orthorhombic MgAu₃B (space group No. 38) (lattice fixed to that of MgRh₃B) was studied in rev-vdW-DF2, where its density of states within about 0.2 eV of the Fermi level equals 0.461 states/eV per atom.